Calculated properties

Calculations on TaPt4Se8Te2 (P3m1) with HSE06+D3(BJ) yield a density of states within about 0.4 eV of the Fermi level of 0.252 states/eV per atom. With LDA, we obtain for PbGe14Si (P3m1) a density of states within about 0.4 eV of the Fermi level of 0.100 states/eV per atom. Calculations on Nb$_2$W$_3$S$_2$Se$_8$ (P3m1, trigonal) with rev-vdW-DF2 yield a density of states within about 0.4 eV of the Fermi level of 0.456 states/eV per atom. With PBEsol, we obtain for BaMnFeP$_2$O$_8$ (R3, rhombohedral) (remark: not the ground state; doubtful: two programs disagree under PBEsol) a density of states within about 0.4 eV of the Fermi level of 0.338 states/eV per atom, a spin polarisation near the Fermi level of -46.43 % and a largest spin moment on one atom of 4.398 μB. With PBEsol+SOC, we obtain for Ti$_5$Au$_7$ (C2/m, monoclinic) a density of states within about 0.4 eV of the Fermi level of 1.029 states/eV per atom, a largest spin moment on one atom of 0.448 μB and a largest orbital moment on one atom, in size of 0.008 μB. With PBEsol, we obtain for Al2B5N4P3 (Imm2) a density of states within about 0.4 eV of the Fermi level of 0.180 states/eV per atom. With r²SCAN, we obtain for Ti$_4$CoNiAl$_5$ (Pm, monoclinic) (biaxially strained by -3% in the (010) plane) a density of states within about 0.4 eV of the Fermi level of 0.536 states/eV per atom, an energy relative to the unstrained cell of 22.73 meV/atom and a mean in-plane stress, positive in tension of -8.059 GPa. Calculations on Al$_8$Te$_3$Se (Amm2, orthorhombic) with mBEEF yield a density of states within about 0.4 eV of the Fermi level of 0.310 states/eV per atom. Calculations on Ag$_4$In$_3$Sn$_3$ (P2/c, monoclinic) with PBEsol yield a density of states within about 0.4 eV of the Fermi level of 0.388 states/eV per atom. Calculations on Pt2Al (Pmma) (-1.5% biaxial strain in the (001) plane) with TASK yield a density of states within about 0.4 eV of the Fermi level of 0.208 states/eV per atom. With LDA, we obtain for C$_4$N$_5$S$_3$ (P-1, triclinic) (under an applied pressure of 3 GPa) a density of states within about 0.4 eV of the Fermi level of 0.157 states/eV per atom. Calculations on Hf$_2$RuAl$_3$ (P6$_3$/mmc, hexagonal) with PBEsol yield a density of states within about 0.4 eV of the Fermi level of 0.756 states/eV per atom, a shear modulus (Hill average) of 93.30 GPa, a Young's modulus (Hill average) of 232.6 GPa, an elastic constant C11 of 257.7 GPa, an elastic constant C12 of 97.49 GPa and an elastic constant C13 of 95.05 GPa. Calculations on Cr$_5$B$_3$ (I4/mcm, tetragonal) (under an applied pressure of 12 GPa) with HSE06 yield a density of states within about 0.4 eV of the Fermi level of 0.500 states/eV per atom. Calculations on HfPtMn (I4mm, tetragonal) with LDA yield a density of states within about 0.4 eV of the Fermi level of 0.749 states/eV per atom and a largest spin moment on one atom of 2.973 μB. Calculations on Ca$_2$LaIn$_9$ (P4/mmm, tetragonal) with PBEsol yield a density of states within about 0.4 eV of the Fermi level of 0.496 states/eV per atom. Calculations on VAg8 (I4/mmm) (no spin) with BEEF-vdW yield a density of states within about 0.4 eV of the Fermi level of 1.016 states/eV per atom and an energy relative to the ferromagnetic start of 934.3 meV per V atom. Calculations on Nb$_7$Ni$_6$ (R-3m, rhombohedral) (uniaxial strain ∥ [1-100]: +2%) with r²SCAN yield a density of states within about 0.4 eV of the Fermi level of 1.008 states/eV per atom, an energy relative to the unstrained cell of 4.231 meV/atom and a uniaxial stress, positive in tension of 5.066 GPa. Calculations on Pt4Rh2NiAl7 (C2/m) with PBEsol yield a density of states within about 0.4 eV of the Fermi level of 0.411 states/eV per atom. With optB88-vdW, we obtain for NbMo$_3$SSe$_7$ (Pm, monoclinic) a density of states within about 0.4 eV of the Fermi level of 0.328 states/eV per atom. With HSE06, we obtain for Mg$_3$HfTi$_2$Pd$_6$ (Cmmm, orthorhombic) a density of states within about 0.4 eV of the Fermi level of 0.514 states/eV per atom. Calculations on MgZr$_2$Pt$_9$ (P4/mmm, tetragonal) (under biaxial strain of +2% in the (110) plane, other dimensions fixed) with r²SCAN yield a density of states within about 0.4 eV of the Fermi level of 0.554 states/eV per atom, an energy relative to the unstrained cell of 19.73 meV/atom and a mean in-plane stress, positive in tension of 9.332 GPa. Calculations on HfW$_3$O$_8$ (C222, orthorhombic) with LAK yield a density of states within about 0.4 eV of the Fermi level of 0.301 states/eV per atom. Calculations on La$_8$Al$_2$Sb$_2$SeS$_3$ (C2/m, monoclinic) with HISS yield a density of states within about 0.4 eV of the Fermi level of 0.349 states/eV per atom. With PBEsol, we obtain for Zr$_3$Fe$_8$Zn (R3m, rhombohedral) (spin-paired calculation) a density of states within about 0.4 eV of the Fermi level of 1.667 states/eV per atom and an energy relative to the ferromagnetic start of 144.7 meV per Fe atom. Calculations on Mg3PbH2 (Cmcm) with r²SCAN yield a density of states within about 0.4 eV of the Fermi level of 0.073 states/eV per atom, a shear modulus (Hill average) of 25.61 GPa, a Young's modulus (Hill average) of 65.50 GPa, a Poisson's ratio (Hill average) of 0.279, a longitudinal speed of sound in a polycrystal of 4.139 km/s and a transverse speed of sound in a polycrystal of 2.292 km/s. With r²SCAN, we obtain for Sc3SnO2 (P63/mmc) a density of states within about 0.4 eV of the Fermi level of 0.459 states/eV per atom. Calculations on Ru$_{12}$Al$_2$Ga (I4/m, tetragonal) with TM yield a density of states within about 0.4 eV of the Fermi level of 1.176 states/eV per atom. Calculations on HfTi$_2$PdNi$_3$Sb$_4$ (Pm, monoclinic) with rev-vdW-DF2 yield a density of states within about 0.4 eV of the Fermi level of 0.486 states/eV per atom. With AM05, we obtain for VWB$_4$ (Pmma, orthorhombic) a density of states within about 0.4 eV of the Fermi level of 0.456 states/eV per atom. With rVV10, we obtain for C$_{16}$H$_8$Br$_8$GaS$_4$Se$_8$ (C2/c, monoclinic) (uniaxial strain ∥ [001]: -1%) a density of states within about 0.4 eV of the Fermi level of 0.074 states/eV per atom. With r²SCAN, we obtain for Zr$_9$Pd$_{11}$ (I4/m, tetragonal) a density of states within about 0.4 eV of the Fermi level of 0.777 states/eV per atom. Calculations on LiVTe$_2$ (P-3m1, trigonal) with PBEsol yield a density of states within about 0.4 eV of the Fermi level of 0.576 states/eV per atom and an energy relative to the P63/mmc order of 111.9 meV/atom.